r2SCAN run on CoTaZr (Fmmm) finished: shear modulus = 50.3 GPa, E = 138 GPa, Poisson's ratio (μ) = 0.37, mass density = 11.1 g/cm^3, K = 177 GPa, universal anisotropy index A^U = 0.76
r2SCAN run on Au2LaY3 (Pmc2_1) finished: shear modulus = 20.8 GPa, E = 56.1 GPa, Poisson's ratio (μ) = 0.35, mass density = 8.07 g/cm^3, K = 60.0 GPa, universal anisotropy index A^U = 0.96
r2SCAN run on AlCo2Hf2Ir2Zn (P-4m2) finished: shear modulus = 77.6 GPa, E = 205 GPa, Poisson's ratio (μ) = 0.32, mass density = 13.4 g/cm^3, K = 191 GPa, universal anisotropy index A^U = 0.67
r2SCAN+rVV10 run on Sr3As2O (Pbam) finished: shear modulus = 32.0 GPa, E = 78.7 GPa, Poisson's ratio (μ) = 0.23, mass density = 4.87 g/cm^3, K = 46.4 GPa, universal anisotropy index A^U = 0.35
r2SCAN run on LiSn (P2/m) finished: shear modulus = 21.8 GPa, E = 54.8 GPa, Poisson's ratio (μ) = 0.26, mass density = 5.07 g/cm^3, K = 37.3 GPa, universal anisotropy index A^U = 0.18
r2SCAN run on Ba2Pd2Zn3 (C2/m) finished: shear modulus = 22.8 GPa, E = 60.0 GPa, Poisson's ratio (μ) = 0.31, mass density = 6.87 g/cm^3, K = 52.9 GPa, universal anisotropy index A^U = 1.2
r2SCAN run on Nb4ZnC2 (Cmcm) finished: shear modulus = 112 GPa, E = 288 GPa, Poisson's ratio (μ) = 0.28, mass density = 7.88 g/cm^3, K = 219 GPa, universal anisotropy index A^U = 0.49
r2SCAN run on IrPdSc2 (Fm-3m) finished: shear modulus = 48.7 GPa, E = 132 GPa, Poisson's ratio (μ) = 0.35, mass density = 9.41 g/cm^3, K = 149 GPa, universal anisotropy index A^U = 0.40
r2SCAN run on RhRuNbO6 (P-31c) finished: shear modulus = 96.6 GPa, E = 257 GPa, Poisson's ratio (μ) = 0.33, mass density = 6.77 g/cm^3, K = 248 GPa, universal anisotropy index A^U = 1.2
r2SCAN+rVV10 run on Rb3Y2ScS6 (C2/m) finished: shear modulus = 31.3 GPa, E = 77.7 GPa, Poisson's ratio (μ) = 0.24, mass density = 3.58 g/cm^3, K = 50.3 GPa, universal anisotropy index A^U = 0.57
r2SCAN+U+rVV10 run on Mn2O6Pd (C2/m) finished: shear modulus = 50.7 GPa, E = 126 GPa, Poisson's ratio (μ) = 0.24, mass density = 5.34 g/cm^3, K = 47.7 GPa, universal anisotropy index A^U = 9.8
r2SCAN run on Ge2MgSc2 (P4/mbm) finished: shear modulus = 67.6 GPa, E = 161 GPa, Poisson's ratio (μ) = 0.19, mass density = 4.47 g/cm^3, K = 86.5 GPa, universal anisotropy index A^U = 0.21